PBEsol run on rhombohedral Li₂CuScN₂ [R-3m, No. 166] finished: formation enthalpy = -0.8 eV atom⁻¹